Simulation summary

At the rev-vdW-DF2 level, the reaction Ru(chd)(CO)3* + O* → Ru(CO)3* + cyclo[CH(O)CH2CH2CHCHCH]* on Ru(10-11) (chd: 1,3-cyclohexadiene) (remark: this method missed its lab check; only an estimate, as no saddle converged) shows an activation barrier from the separately adsorbed reactants of 2.13 eV.
According to r2SCAN, an O atom (bonded to 3 In and 1 Zn; 2.65 Å from the defect) at two interstitial H from a split H2 (charge 0; as one H on metal and a hydroxyl; the metals nearest to either H are Zn at 1.6 Å, Zn at 2.4 Å, In at 2.5 Å, Zn at 2.6 Å and In at 2.7 Å) in a-In-Zn-O (cation ratio In:Zn = 2:1) (remark: such values missed their lab check; a learned potential made the glass) has a quadrupole coupling C_Q of ¹⁷O of -1.70 MHz and a field-gradient asymmetry η of 0.34.
At the HSE06-D3(BJ)//r2SCAN+rVV10 level, a neutral N atom on Si's site in clean Si(001)-2×1 whose outermost atomic layer is P (surface cell area 2.36 nm²) (remark: r2SCAN+rVV10 missed its lab check; includes a rearrangement of the surface) shows a segregation energy from the ninth atomic layer to the fourth atomic layer (between the dimer rows) (negative if favourable) of 0.38 eV, a segregation energy from the ninth atomic layer to the fourth atomic layer (under a dimer row) (negative if favourable) of -0.44 eV and a segregation energy from the ninth atomic layer to the sixth atomic layer (negative if favourable) of 0.04 eV.
According to PBEsol ΔSCF on r2SCAN+rVV10 geometries, an F atom (bonded to 2 Hf of the surface) of reacted NF3 (split into NO (with O from the slab, with no bond to the surface) and 3 × F (on Hf)) on monoclinic HfO₂(001) after fluorination, with 7.6 F atoms/nm² in bridge sites (adsorbed at a surface density of 0.95 × 10¹⁴ per cm²) (remark: its lab check passed, but had no case like this; one of several forms of this termination; the surface is metastable, as it has a lower form; other products may be lower) has a core-level F 1s binding energy (from the vacuum level of the adsorbate-free surface, calibrated to one measured line) of 691.90 eV.
At the PBEsol on rescaled r2SCAN geometries level, a freestanding nanowire (growth direction [100], diameter 0.48 nm) of purple plague [No. 225] (6 atoms per unit cell, composition Al₄Au₂, T = 300 K, transport along the wire axis) (remark: not checked against measurements) shows a ballistic conductance of 2.64 G₀, a ballistic conductance per cross-sectional area of 1.14 ×10¹⁵ S/m², a ratio to the bulk's ballistic conductance per area of 1.53 and a ratio to the bulk's conductivity (at the same constant relaxation time) of 1.01.
According to r2SCAN ΔSCF, an O atom (of a hydroxyl; neighbours Ga at 1.93 Å (which has 5 O), Ga at 2.11 Å (6 O), In at 2.62 Å (6 O); H at 0.982 Å; 0.98 Å from the defect) at interstitial H (charge +1; as a hydroxyl; nearest metals Ga at 2.4 Å, In at 2.6 Å, Ga at 2.6 Å, In at 2.9 Å and In at 2.9 Å) in a-InGaZnO (In:Ga:Zn = 3:1:1) (remark: a learned potential made the glass; without the cell's charged background, about 0.2 eV higher per unit of positive charge) has a core-level O 1s binding-energy shift (relative to its element's mean in the defect-free film) of 1.14 eV.
At the HSE06 level, F on O's site next to a vacancy of La in hexagonal La2O3 [P-3m1] (charge -3, spin 1/2, on the O site with 4 La at a mean 2.39 Å, about Cs symmetry, nucleus: La with 7 O at 2.33 to 2.70 Å, 3.87 Å from the atom with the most spin, mean of 2 alike) (remark: hardly checked against measurements for such a metal; the orbital term is left out, and may be large; the isotropic part lacks core polarization) shows a principal ¹³⁹La hyperfine value (smallest in size) of 17.2 MHz, a principal ¹³⁹La hyperfine value (middle in size) of 17.8 MHz and a principal ¹³⁹La hyperfine value (largest in size) of 18.4 MHz.
According to RPBE on r2SCAN+rVV10 geometries, a capacitor stack at 0 V (film: wurtzite Al₀.₈₆Sc₀.₁₄N (0001), both electrodes: N-terminated WN (0001)) (abrupt-interface single-domain slab with 8 cation planes, minority cations forming ordered zigzag chains, film lattice imposed in plane on NiAs-type WN) (remark: the same calculation in HSE06 missed its lab check; an electrode reconstructed) has an electron barrier (interface that the polarization points away from) of 2.73 eV, an electron barrier (interface that the polarization points toward) of 3.01 eV, a hole barrier (interface that the polarization points away from) of 0.82 eV and a hole barrier (interface that the polarization points toward) of 0.54 eV.
At the RPBE level, the N-Sn pair (N(Ge)–Sn(Ge)) in diamond-cubic germanium (at the measured lattice, charge -1, Cs symmetry, local vibrational mode: the highest of 2) (remark: the structure may be metastable in r2SCAN) shows a harmonic wavenumber (64-site cell, one k-point) of 601 cm-1.
According to r2SCAN, W substituting for Al (W(Al)) in InAl₃As₄ [No. 215] (ordered alloy) has a distance from the W atom to its nearest neighbour, As (charge +2) of 2.45 Å, a displacement of the W atom from the lattice site (charge +2) of 0.01 Å, a distance from the W atom to its nearest neighbour, As (charge +1) of 2.48 Å, a displacement of the W atom from the lattice site (charge +1) of 0.01 Å, a distance from the W atom to its nearest neighbour, As (charge 0) of 2.51 Å and a displacement of the W atom from the lattice site (charge 0) of 0.02 Å.
At the r2SCAN level, Cl substituting for C (Cl(C)) in 4H-silicon carbide (4H polytype, charge +2, Cs symmetry, atom: the defect's Cl, with 4 Si as neighbours) shows a single-atom (Einstein) wavenumber (stiffest axis, with all other atoms held) of 297 cm-1, a single-atom (Einstein) wavenumber (middle axis, with all other atoms held) of 293 cm-1 and a single-atom (Einstein) wavenumber (softest axis, with all other atoms held) of 264 cm-1.
According to LDA, polar orthorhombic (Pca21) ZrO₂ with Lu on 6.25% of the cation sites and compensating vacancies on 1.56% of the O sites ((111) film, -2% biaxial strain, Zr₃₀Lu₂O₆₃ SQS cell, homogeneous polarization switching via the tetragonal phase) (remark: the same calculation in r2SCAN+rVV10 missed its lab check; probably an upper bound; real films switch at far lower fields) has an intrinsic coercive field from the path's steepest slope (forward) of 10.3 MV/cm and an intrinsic coercive field from the path's steepest slope (backward) of 9.3 MV/cm.
At the rev-vdW-DF2 level, a 6-atom Pt cluster on monolayer 1T-PtSe2 (lowest form found, unreacted with the surface) (remark: the same calculation in r2SCAN+rVV10 missed its lab check; rests on an intact structure that is metastable against reacting with the surface) shows a binding energy per atom against isolated adatoms (positive if bound) of 1.04 eV, an energy to detach one atom as an isolated adatom of 1.61 eV, an energy per atom relative to the bulk metal of 1.64 eV, an energy to split into adsorbed clusters of 4 and 2 atoms of 2.44 eV and an energy to split into adsorbed clusters of 3 and 3 atoms of 2.82 eV.
According to HSE06, the N-N pair (N(B)–N(B)) in hexagonal boron nitride (at the measured lattice, charge -1, spin 1/2, about C1 symmetry, nucleus: B with 3 N at 1.43 to 1.44 Å, 2.43 Å from the atom with the most spin) (remark: a lower, rearranged state exists) has a quadrupole coupling eQVzz/h of ¹¹B of 3.57 MHz, a field-gradient asymmetry η of 0.05, a net spin on the atom (in its Voronoi cell) of 0.011 electrons, a net s spin on the atom (in its PAW sphere) of 0.003 electrons and a net p spin on the atom (in its PAW sphere) of 0.007 electrons.
At the r2SCAN level, the 12 O atoms (those within 4 Å of the defect) at interstitial H (charge -1; as H on metal; nearest metals Zn at 1.7 Å, Zn at 1.7 Å, Zn at 2.6 Å, Ga at 2.7 Å and Zn at 2.7 Å) in a-Ga-Zn-O (cation ratio Ga:Zn = 1:2) (remark: not checked against measurements; a learned potential made the glass; usually not the lowest form at this charge; without the cell's charged background, about 0.2 eV higher per unit of positive charge) shows a mean initial-state O 1s binding-energy shift (relative to the same atoms without the defect) of -0.19 eV.
According to B2GP-PLYP-D3(BJ)//ωB97X-D3(BJ), dissociative electron capture by gaseous MgCl(NiPr₂) to form the MgCl⁻ anion and neutral NiPr₂ (remark: not checked against measurements) has a thermochemical threshold energy at 0 K of 1.60 eV.
At the HSE06 level, F replacing N near the interface of Si₃N₄ on the polar GaN surfaces (3.2 Å deep in GaN, interface 1, Ga-face (0001) GaN/Si₃N₄) (remark: one site in one model; a metastable level; this method missed its lab check) shows a transition level above valence band of GaN (+2/+1) of 2.66 eV and a transition level above valence band of GaN (+1/0) of 2.39 eV.
At the transition-state theory with Eckart tunneling on ωB97M-V//ωB97X-D3(BJ) (ωB97X-V for some structures) level, the gas-phase silylation Ni(dmap)2 + SiH2Cl2 → Ni(SiHCl2)(dmap) + Hdmap (Hdmap: 1-dimethylamino-2-propanol, dmap: 1-dimethylamino-2-propoxide) (remark: not checked against measurements; needs a change of spin, so may be far slower; another path, which needs no crossing of spins, may set the rate) shows a log10 of the rate constant in cm³ molecule⁻¹ s⁻¹ (100 °C, triplet path, high-pressure limit) of -23.1, a log10 of the rate constant in cm³ molecule⁻¹ s⁻¹ (200 °C, triplet path, high-pressure limit) of -20.6, a log10 of the rate constant in cm³ molecule⁻¹ s⁻¹ (300 °C, triplet path, high-pressure limit) of -19.5 and a log10 of the rate constant in cm³ molecule⁻¹ s⁻¹ (400 °C, triplet path, high-pressure limit) of -18.8.
At the HSE06 level, Ga on As's site next to a vacancy of As in zinc-blende GaAs [F-43m] (net spin 1 μB at charge 0 and 0 μB at charge -1, in a metastable form at charge -1) shows a mass-weighted displacement ΔQ between the charge states (0/-1) of 3.21 amu^½ Å and a largest displacement of an atom between the charge states (0/-1) of 0.16 Å.
According to r2SCAN with a full core hole, an O atom (neighbours Zn at 1.93 Å (which has 4 O), Zn at 1.94 Å (4 O), Ga at 2.02 Å (5 O), In at 2.25 Å (6 O)) in a-InGaZnO (In:Ga:Zn = 5:1:6) (pristine, quenched model 6, 1 eV broadening, energies calibrated against the measured ZnO peak) (remark: not checked against measurements; a learned potential made the glass) has a peak cross-section of the O K-edge absorption (1st of 2 peaks) of 0.98 Mb and a peak cross-section of the O K-edge absorption (2nd of 2 peaks) of 0.91 Mb.
At the harmonic transition-state theory on RPBE//rev-vdW-DF2 level, the reaction SiH2I2* → SiH2I* + I* on Si-terminated MnP-type RhSi(011) (axes b < a < c) precovered with 12.6 Si per nm² (1.58 nm² cell) (remark: the search may have missed a lower arrangement of the layer) shows a log10 of the backward rate constant in s⁻¹ (300 °C, per site at unit coverages) of 1.2 and a log10 of the reaction probability per collision from the gas (300 °C) of -9.6.
According to LAK with a full core hole on r2SCAN geometries, an O atom (neighbours Zn at 1.93 Å (which has 3 O), In at 2.11 Å (5 O), In at 2.14 Å (5 O); 3.42 Å from the defect) at an O vacancy (charge +2; the missing O was bonded to 2 Ga and 1 Zn; nearest metals Ga at 2.2 Å, Zn at 2.3 Å, Ga at 2.6 Å, Zn at 3.0 Å and Ga at 3.3 Å) in InGaZnO₄ (amorphous, low density, 5.24 g/cm³) (remark: such values missed their lab check; a learned potential made the glass; the structure isn't a minimum in HSE06; includes a lasting rearrangement of the glass) has a shift of the onset of the O K-edge absorption (relative to the same atom without the defect) of -0.45 eV and a shift of the centroid of the O K-edge absorption (relative to the same atom without the defect) of 0.12 eV.
According to ωB97M-V/C-PCM//B3LYP-D4, F⁻-assisted H₂O₂ oxidation of the Si–H bond in SiF₃-H in water (3 extra explicit H2O, preassociated etchant at 1 mol/L, multistep oxidation) (remark: this method missed its lab check) has a Gibbs energy of the reactant complex relative to the separated reactants (25 °C) of 18.0 kJ/mol, a Gibbs energy of the first intermediate relative to the separated reactants (adduct, 25 °C) of 8.2 kJ/mol, a Gibbs energy of the second transition state relative to the separated reactants (Si-O forms and H transfer, 25 °C) of 26.1 kJ/mol, a Gibbs energy of the second intermediate relative to the separated reactants (adduct, 25 °C) of -1.5 kJ/mol, a Gibbs energy of the third transition state relative to the separated reactants (Si-O breaks, 25 °C) of 4.7 kJ/mol and a Gibbs energy of the third intermediate relative to the separated reactants (adduct, 25 °C) of -4.9 kJ/mol.
At the r2SCAN+rVV10 level, an O atom (in C8H19O3Ti; bonded to H and Ti, and to Ti of the surface; donating an H bond to O) of the adsorbed product of the step O-Ti(OtBu)3* + H2O → O-Ti(OH)(OtBu)2* + tBuOH (earlier: Ti(OtBu)4 binds at O-H and loses OtBu as tBuOH) on hydroxylated anatase TiO₂(001) surface (4.7 terminal OH/nm²) (adsorbed at a surface density of 0.78 × 10¹⁴ per cm²) (remark: the real surface's full reconstruction is left out; the product may have lower forms) shows a bond length O-H of 0.97 Å, a bond length O-Ti of 2.12 Å, a bond length O-Ti (to the surface) of 2.01 Å, a hydrogen-bond length from H to its acceptor (donated to O) of 2.20 Å and a height above the adsorbate-free surface's top heavy atom of -1.1 Å.